Computed values

At the r²SCAN level, La₃Au₂Al₇ [R3̄m] shows an ε_2 at 0.5 eV excluding the intraband (Drude) term of 43, an ε_2 at 0.75 eV excluding the intraband (Drude) term of 38, an ε_2 at 1 eV excluding the intraband (Drude) term of 46, an ε_2 at 1.25 eV excluding the intraband (Drude) term of 40, an ε_2 at 1.5 eV excluding the intraband (Drude) term of 37 and an ε_2 at 2 eV excluding the intraband (Drude) term of 30.

At the r²SCAN level, Ca₄NiGa₃ [Pmm2] shows an ε_2 at 3 eV excluding the intraband (Drude) term of 7.0 and an ε_2 at 5 eV excluding the intraband (Drude) term of 4.6.

According to r²SCAN, Y3Rh4As4 [Immm] has an ε_2 at 3 eV excluding the intraband (Drude) term of 14 and an ε_2 at 5 eV excluding the intraband (Drude) term of 8.5.

At the r²SCAN level, Fr₂Hg₂F₇ [C2/m] shows an ε_2 at 0.5 eV excluding the intraband (Drude) term of 0.00, an ε_2 at 0.75 eV excluding the intraband (Drude) term of 0.16, an ε_2 at 1 eV excluding the intraband (Drude) term of 1.7, an ε_2 at 1.25 eV excluding the intraband (Drude) term of 0.08, an ε_2 at 1.5 eV excluding the intraband (Drude) term of 0.34 and an ε_2 at 2 eV excluding the intraband (Drude) term of 0.16.

According to r²SCAN, TaVW₆ [P4/mmm] has an ε_2 at 3 eV excluding the intraband (Drude) term of 20 and an ε_2 at 5 eV excluding the intraband (Drude) term of 20.

At the r²SCAN level, Sc3Ga2 [P4/mbm] shows an ε_2 at 3 eV excluding the intraband (Drude) term of 9.0 and an ε_2 at 5 eV excluding the intraband (Drude) term of 8.1.

According to r²SCAN, Pd15Sn4Bi [P4/mmm] has an ε_2 at 3 eV excluding the intraband (Drude) term of 12 and an ε_2 at 5 eV excluding the intraband (Drude) term of 6.2.

According to r²SCAN, Mg6InGa5 [Immm] has an ε_2 at 0.5 eV excluding the intraband (Drude) term of 31, an ε_2 at 0.75 eV excluding the intraband (Drude) term of 11, an ε_2 at 1 eV excluding the intraband (Drude) term of 38, an ε_2 at 1.25 eV excluding the intraband (Drude) term of 25, an ε_2 at 1.5 eV excluding the intraband (Drude) term of 11 and an ε_2 at 2 eV excluding the intraband (Drude) term of 20.

At the r²SCAN level, Heusler Pd2ZrAl [Fm-3m] shows an ε_2 at 0.5 eV excluding the intraband (Drude) term of 40, an ε_2 at 0.75 eV excluding the intraband (Drude) term of 49, an ε_2 at 1 eV excluding the intraband (Drude) term of 33, an ε_2 at 1.25 eV excluding the intraband (Drude) term of 17, an ε_2 at 1.5 eV excluding the intraband (Drude) term of 11 and an ε_2 at 2 eV excluding the intraband (Drude) term of 9.2.

At the r2SCAN+rVV10 level, ordered In₁.₇₅Ga₀.₂₅Bi [C2/m] shows an ε_2 at 0.5 eV excluding the intraband (Drude) term of 150, an ε_2 at 0.75 eV excluding the intraband (Drude) term of 82, an ε_2 at 1 eV excluding the intraband (Drude) term of 53, an ε_2 at 1.25 eV excluding the intraband (Drude) term of 38, an ε_2 at 1.5 eV excluding the intraband (Drude) term of 28 and an ε_2 at 2 eV excluding the intraband (Drude) term of 21.

According to r²SCAN, ordered Y₅Ge₁.₅Si₁.₅ [P6̄2m] has an ε_2 at 0.5 eV excluding the intraband (Drude) term of 20, an ε_2 at 0.75 eV excluding the intraband (Drude) term of 19, an ε_2 at 1 eV excluding the intraband (Drude) term of 14, an ε_2 at 1.25 eV excluding the intraband (Drude) term of 16, an ε_2 at 1.5 eV excluding the intraband (Drude) term of 21 and an ε_2 at 2 eV excluding the intraband (Drude) term of 17.

At the r²SCAN level, NbRhZn₂ [F4̄3m] shows an ε_2 at 3 eV excluding the intraband (Drude) term of 19 and an ε_2 at 5 eV excluding the intraband (Drude) term of 12.

At the r²SCAN level, HfRh [Immm] shows an ε_2 at 0.5 eV excluding the intraband (Drude) term of 46, an ε_2 at 0.75 eV excluding the intraband (Drude) term of 41, an ε_2 at 1 eV excluding the intraband (Drude) term of 30, an ε_2 at 1.25 eV excluding the intraband (Drude) term of 24, an ε_2 at 1.5 eV excluding the intraband (Drude) term of 22 and an ε_2 at 2 eV excluding the intraband (Drude) term of 22.

According to r²SCAN, Ni₇GeSi₂ [I4/mmm] has an ε_2 at 0.5 eV excluding the intraband (Drude) term of 65, an ε_2 at 0.75 eV excluding the intraband (Drude) term of 48, an ε_2 at 1 eV excluding the intraband (Drude) term of 40, an ε_2 at 1.25 eV excluding the intraband (Drude) term of 37, an ε_2 at 1.5 eV excluding the intraband (Drude) term of 33 and an ε_2 at 2 eV excluding the intraband (Drude) term of 17.

According to r²SCAN, ZrRh6Zn5 [Cmmm] has an ε_2 at 0.5 eV excluding the intraband (Drude) term of 76, an ε_2 at 0.75 eV excluding the intraband (Drude) term of 36, an ε_2 at 1 eV excluding the intraband (Drude) term of 25, an ε_2 at 1.25 eV excluding the intraband (Drude) term of 21, an ε_2 at 1.5 eV excluding the intraband (Drude) term of 21 and an ε_2 at 2 eV excluding the intraband (Drude) term of 18.

According to r2SCAN+rVV10, Fe3GeTe2 [P63/mmc] has an ε_2 at 0.5 eV excluding the intraband (Drude) term of 17, an ε_2 at 0.75 eV excluding the intraband (Drude) term of 23, an ε_2 at 1 eV excluding the intraband (Drude) term of 22, an ε_2 at 1.25 eV excluding the intraband (Drude) term of 15, an ε_2 at 1.5 eV excluding the intraband (Drude) term of 22 and an ε_2 at 2 eV excluding the intraband (Drude) term of 17.

According to r²SCAN, ScTi₂ZnN [P4/mmm] has an ε_2 at 3 eV excluding the intraband (Drude) term of 14 and an ε_2 at 5 eV excluding the intraband (Drude) term of 7.7.

According to r²SCAN, Ti₅CoZn₄ [P4/mmm] has an ε_2 at 0.5 eV excluding the intraband (Drude) term of 37, an ε_2 at 0.75 eV excluding the intraband (Drude) term of 35, an ε_2 at 1 eV excluding the intraband (Drude) term of 32, an ε_2 at 1.25 eV excluding the intraband (Drude) term of 28, an ε_2 at 1.5 eV excluding the intraband (Drude) term of 28 and an ε_2 at 2 eV excluding the intraband (Drude) term of 19.

According to r²SCAN, Ti6NiTe2 [P-62m] has an ε_2 at 3 eV excluding the intraband (Drude) term of 19 and an ε_2 at 5 eV excluding the intraband (Drude) term of 9.2.

At the r²SCAN level, CaZn2Ga3 [P6/mmm] shows an ε_2 at 0.5 eV excluding the intraband (Drude) term of 91, an ε_2 at 0.75 eV excluding the intraband (Drude) term of 49, an ε_2 at 1 eV excluding the intraband (Drude) term of 34, an ε_2 at 1.25 eV excluding the intraband (Drude) term of 27, an ε_2 at 1.5 eV excluding the intraband (Drude) term of 23 and an ε_2 at 2 eV excluding the intraband (Drude) term of 21.

According to r²SCAN, La3Pt13B2 [P6/mmm] has an ε_2 at 3 eV excluding the intraband (Drude) term of 15 and an ε_2 at 5 eV excluding the intraband (Drude) term of 7.4.

According to r2SCAN+rVV10, TiAs₂Te₆ [C2/m] has an ε_2 at 3 eV excluding the intraband (Drude) term of 19 and an ε_2 at 5 eV excluding the intraband (Drude) term of 4.5.

According to r²SCAN, Hf₃Ni₄Si₂ [P6̄2m] has an ε_2 at 3 eV excluding the intraband (Drude) term of 13 and an ε_2 at 5 eV excluding the intraband (Drude) term of 9.3.

According to r²SCAN, Sr2IrIn3 [P63/mmc] has an ε_2 at 0.5 eV excluding the intraband (Drude) term of 44, an ε_2 at 0.75 eV excluding the intraband (Drude) term of 26, an ε_2 at 1 eV excluding the intraband (Drude) term of 27, an ε_2 at 1.25 eV excluding the intraband (Drude) term of 21, an ε_2 at 1.5 eV excluding the intraband (Drude) term of 19 and an ε_2 at 2 eV excluding the intraband (Drude) term of 21.